FeNiTaTi [F4̄3m, No. 216] by PBEsol => elastic constant C12 202.5 GPa, elastic constant C44 61.25 GPa, maximum local spin moment 0.438 μ_B, Poisson's ratio ν_H in the Hill approximation 0.428, longitudinal sound velocity v_l (polycrystalline) 4.872 km/s, isotropic aggregate V_S 1.732 km/s
Pd₃Se₄ [Fd3̄m, No. 227] by PBEsol => wavenumber of the lowest-lying optical phonon at the Brillouin zone centre (negative if imaginary) 80.74 cm^-1
Bi₂Cd₂GeP₂Sn [C2, No. 5] by WC (remark: doubtful: it includes the strain energy of another functional's geometry) => formation energy 0.1 eV/atom
Pd3In [Pm-3m] by r2SCAN => volume per atom 16 Å³/atom
C₂N₂Nb₃V [P3m1, No. 156] by BEEF-vdW => volume per atom 11 Å³/atom
Se₄Sn₃ [C2/m, No. 12], -1% biaxial strain in the (001) plane by r2SCAN => volume per atom 28 Å³/atom
NiO₄V [Imma, No. 74], +2.4% biaxial strain in the (001) plane by r2SCAN => lattice constant a 5.837 Å, unit-cell parameter b 6.267 Å, c-axis lattice parameter 6.629 Å, density 4.757 g/cc, mean distance to the closest neighbouring atom 1.809 Å, shortest Ni nearest-neighbour distance 1.914 Å
ordered InP₀.₈₇₅Sb₀.₁₂₅ [P4̄m2, No. 115] by LDA => volume per atom 26 Å³/atom
Ba2TiNbO6 [P4/mmm] by PBEsol+DMFT => maximum dynamically screened moment of a d shell in the paramagnetic state 0.218 μ_B, instantaneous d-shell moment (maximum over sites) 1.449 μ_B, quasi-particle mass in units of the bare band mass 1.243
CoSi₂TaZr [I4̄m2, No. 119] by rSCAN => electronic DOS in a window of about ±0.2 eV centered on the Fermi energy 0.486 states/eV per atom, spin polarisation in the vicinity of the Fermi level 4.27 %, maximum local spin moment 1.493 μ_B
SnY₂ [P4/nmm, No. 129] by rMS-RPBEl => electronic DOS in a window of about ±0.2 eV centered on the Fermi energy 0.692 states/eV per atom
CrRh3 [Pm-3m], +3.6% uniaxial strain along [111], other dimensions held by MN15-L (remark: doubtful) => electronic DOS in a window of about ±0.2 eV centered on the Fermi energy 1.115 states/eV per atom, average band velocity magnitude at E_F 4.322 10⁵ m/s, spin polarisation in the vicinity of the Fermi level 24.15 %, maximum local spin moment 3.592 μ_B
Cd2InVAs4 [I-4] by r2SCAN => calculated E_g 0.0 eV
Br₂H₂Hf₂SeTe [Pm, No. 6] by evGW0@PBEsol => calculated E_g 2.5 eV
Bi₂Pb₂S₅ [P3̄m1, No. 164] by r2SCAN-L => calculated E_g 0.0 eV
GeO₄Ti [I4̄, No. 82], +0.75% biaxial strain in the (001) plane by BEEF-vdW (remark: doubtful) => direction-averaged hole mass m_h (harmonic mean) 3.145 m0
AsB₂P [P3m1, No. 156], -2.4% biaxial strain in the (0001) plane by HSE06@PBE => calculated direct gap E_g,dir 3.187 eV
NTi₆Y₂ [P3̄m1, No. 164], at 4.5 GPa by HSE06 => calculated E_g 0.0 eV
Ag₄Ba₃CaF₄Se₂Te₂ [I4mm, No. 107], +2.4% biaxial strain in the (001) plane, other dimensions held by SCAN+rVV10 => E_strain 8.686 meV per atom, average in-plane stress (tensile positive) 2.678 GPa
Ge₂SiSnTe₈ [P4̄, No. 81] by PBE0-1/3 => calculated E_g 1.7 eV
Hf₂Se₇TeZr₂ [Pm, No. 6], -0.75% uniaxial strain along [100] by r2SCAN+D3(BJ) => E_strain 0.530 meV per atom, uniaxial stress (tension positive) -0.817 GPa
Ag₈Ni [I4/mmm, No. 139] by MACE-MPA-0 (machine-learned potential) => elastic constant C44 46.02 GPa, Poisson's ratio ν_H in the Hill approximation 0.352, longitudinal sound velocity v_l (polycrystalline) 3.588 km/s, isotropic aggregate V_S 1.716 km/s, Debye temperature derived from elastic moduli 222.5 K
LaO₆Pb₂Ta [R3̄, No. 148] by MS2 => calculated direct gap E_g,dir 2.894 eV
AuLa₃N₃ [P4/mmm, No. 123] by rSCAN (remark: doubtful: it includes the strain energy of another functional's geometry) => formation energy -1.4 eV/atom